Task: estimate the transition-state theory on r2SCAN+rVV10 result for the reaction Ru(tmm)(CO)3 → Ru(tmm)(CO)2* + CO (Ru(tmm)(CO)3 = tricarbonyl(trimethylenemethane)ruthenium) at a full inhibitor layer of methanesulfonic acid (bound by MeSO3H + OH* → CH3SO3* + H2O; 3.4 per nm²), less one molecule per cell, on a-SiO2 with an OH site density of 4.1 sites/nm² (1.45 nm² periodic slab, gas held at 10 Pa) (remark: not checked against measurements; a product has no bond to the surface, and might desorb; one patch of a glass that a learned potential made; the slab has a lower form; with estimated vibrations).
Answer: log10 of the site-normalized net reaction rate in s⁻¹ at 150 °C, with competing channels neglected -16.4, log10 of the site-normalized net reaction rate in s⁻¹ at 250 °C, with competing channels neglected -13.6 and log10 of the site-normalized net reaction rate in s⁻¹ at 350 °C, with competing channels neglected -11.7